When P6/mmm YGa2(0001) on I-42d CuBS2(103) is calculated with r2SCAN+rVV10 with HSE06 band edges (remark: this method failed a lab check: a barrier's change between two metals on one substrate), the Schottky barrier height for electrons is 1.16 eV and the Schottky barrier height for holes is 1.58 eV. When a cubic TiW (100) [bcc (100)]/rhombohedral GeTe (112̄0) stack is calculated with r2SCAN+rVV10, the minimum interfacial distance is 2.46 Å and the interface dipole potential is -0.66 eV. We ran r²SCAN on a Pd₂Si/GaN (0001) Schottky contact and found that its interface energy is 1.80 J/m². We ran r2SCAN+rVV10 on tetragonal ZnGeAs₂ (110) deposited on tetragonal AlInP₂ (112) [zincblende (110)], fit 2 (remark: not checked against measurements) and found that its ΔE_v (ZnGeAs₂ relative to AlInP₂) is 0.72 eV and its ΔE_c (ZnGeAs₂ relative to AlInP₂) is -0.48 eV. We ran r2SCAN with HSE06 band edges on Cr3Si on Si(001), with segregated In (remark: this method failed its lab check) and found that its Schottky barrier height for electrons is 0.53 eV and its Schottky barrier height for holes is 0.59 eV. When a film of δ-NbN (100) on rhombohedral RbTbS₂ (101̄4) is calculated with r2SCAN+rVV10 with HSE06 band edges (remark: this method failed a lab check: a barrier's change between two metals on one substrate; 4f levels left out), the Schottky barrier height for electrons is 0.52 eV and the Schottky barrier height for holes is 2.61 eV. We ran r2SCAN with HSE06 band edges on a TiFe₂/β-Ga₂O₃ (001) Schottky contact (remark: this method failed its lab check) and found that its Schottky barrier height for electrons is 0.16 eV and its Schottky barrier height for holes is 4.02 eV. We ran r2SCAN+rVV10 on I4/mmm BaO2(110) on I-42d AgInS2(110) and found that its work per unit area to separate the interface into two free surfaces is 0.64 J/m², its minimum interfacial distance is 2.12 Å and its interface dipole potential is -2.57 eV. When V₃Al on a HfO₂ substrate is calculated with r²SCAN (remark: a learned potential made the glass; this method failed a lab check: effective work function on HfO₂), the effective work function (EWF) is 3.706 eV. We ran r2SCAN with HSE06 band edges on a ZrCo₂/ZnO (101̄0) Schottky contact (remark: this method failed its lab check) and found that its Schottky barrier height for electrons is -0.21 eV and its Schottky barrier height for holes is 2.71 eV. We ran r²SCAN on Y5Si3 on Si(111), with segregated Ge and found that its interface energy is 0.12 J/m². When cubic GeTe (100) deposited on cubic GaAs (110) is calculated with r2SCAN+rVV10 with HSE06 band edges, the ΔE_v (GeTe relative to GaAs) is 0.05 eV and the ΔE_c (GeTe relative to GaAs) is -0.98 eV. We ran r2SCAN+rVV10 on F-43m CdTe(110) on Cc Cu2GeS3(010) and found that its work per unit area to separate the interface into two free surfaces is 0.33 J/m², its minimum interfacial distance is 2.59 Å and its interface dipole potential is -0.35 eV. When Pm-3m HoHg(100) on Aea2 Si2CN4(100) is calculated with r2SCAN+rVV10, the minimum interfacial distance is 2.29 Å and the interface dipole potential is -0.67 eV. When Pd(001) on BN(0001) (layered boron nitride structure) is calculated with r2SCAN+rVV10 with HSE06 band edges, the Schottky barrier height for electrons is 3.24 eV. When Ir(111) on Ti-ended Ti2AlN(0001) (211 MAX structure) is calculated with r2SCAN+rVV10 (remark: this method failed its lab check), the reversible work per unit area to separate the interface into two free surfaces is 6.50 J/m², the interfacial work of adhesion (bounded above by 2γ of the metal) is 5.81 J/m² and the wetting angle is 0 deg. We ran r2SCAN with HSE06 band edges on an α-FeSi₂/Si (001) Schottky contact, with segregated Er (remark: this method failed its lab check; 4f levels left out) and found that its Schottky barrier height for electrons is 0.46 eV and its Schottky barrier height for holes is 0.66 eV. We ran r2SCAN+rVV10 on a cubic CdS (100)/monoclinic Ga₂O₃ (100) stack and found that its work per unit area to separate the interface into two free surfaces is 0.57 J/m², its minimum interfacial distance is 2.32 Å and its interface dipole potential is 0.01 eV. When tetragonal Pb₂ZrTiO₆ (110) [perovskite (100)] deposited on orthorhombic Sr₃P₄ (110) is calculated with r2SCAN+rVV10 with HSE06 band edges, the ΔE_v (Pb₂ZrTiO₆ relative to Sr₃P₄) is -2.10 eV. When the interface between In (101) and baddeleyite-type HfO₂ (111) is calculated with r2SCAN+rVV10 (remark: this method failed a lab check: a work of adhesion's change between two substrates), the reversible work per unit area to separate the interface into two free surfaces is 0.57 J/m², the interfacial work of adhesion (bounded above by 2γ of the metal) is 0.57 J/m² and the wetting angle is 85 deg. When P63/mmc Sr(10-10) on Fm-3m RbBr(100) is calculated with r2SCAN+rVV10, the minimum interfacial distance is 3.28 Å and the interface dipole potential is 1.30 eV. When HfZr on amorphous HfO2 is calculated with r²SCAN (remark: a learned potential made the glass; this method failed a lab check: effective work function on HfO₂), the effective work function (EWF) is 3.517 eV. We ran r2SCAN+rVV10 on F-43m ZnS(100) on I4/mmm SrO2(001) and found that its work per unit area to separate the interface into two free surfaces is 0.45 J/m², its minimum interfacial distance is 2.14 Å and its interface dipole potential is 1.42 eV. We ran r2SCAN+rVV10 on a hexagonal Ti₂InN (0001)/cubic LaB₆ (111) stack and found that its work per unit area to separate the interface into two free surfaces is 4.13 J/m², its minimum interfacial distance is 2.39 Å and its work function difference (Ti₂InN minus LaB₆) is 0.97 eV. We ran r2SCAN+rVV10 on a c-BN (110)/fcc Al (110) stack (remark: this method missed its lab check) and found that its optical dielectric constant of the film along the surface normal is 4.47. We ran r2SCAN+rVV10 on an orthorhombic LaAsTe (001)/cubic Si (100) stack and found that its minimum interfacial distance is 2.57 Å and its interface dipole potential is -0.93 eV. When a rhombohedral Ga₇Te₁₀ (011̄2)/tetragonal LaOF (100) stack is calculated with r2SCAN+rVV10, the work per unit area to separate the interface into two free surfaces is 0.58 J/m², the minimum interfacial distance is 1.80 Å and the interface dipole potential is 1.65 eV. We ran r2SCAN+rVV10 on Pm-3m NiAl(110) on Pm-3m PrHg(110) and found that its work per unit area to separate the interface into two free surfaces is 2.19 J/m², its minimum interfacial distance is 2.68 Å and its work function difference (NiAl minus PrHg) is 1.50 eV. We ran r²SCAN on Mo substituting for Ti at the C54-TiSi₂(111)/Si(001) interface (2D concentration of 0.56×10¹⁴ atoms per cm²) (remark: an idealized interface; this method failed its lab check) and found that its E_interface − E_bulk(C54-TiSi₂) of the dopant is -0.07 eV and its ΔSBH for electrons (doped − undoped) is -0.01 eV. We ran r2SCAN+rVV10 on Cmmm Nb5B6(010) on Pa-3 MgTe2(100) and found that its minimum interfacial distance is 2.83 Å and its interface dipole potential is 0.30 eV. When a hexagonal Re (0001)/tetragonal Hf₃Si₂ (110) stack is calculated with r2SCAN+rVV10, the work per unit area to separate the interface into two free surfaces is 4.79 J/m², the minimum interfacial distance is 2.35 Å and the work function difference (Re minus Hf₃Si₂) is 0.66 eV. When a MoNi₄/ZnO (0001) Schottky contact is calculated with r2SCAN with HSE06 band edges (remark: this method failed its lab check), the Schottky barrier height for electrons is 0.45 eV and the Schottky barrier height for holes is 2.05 eV.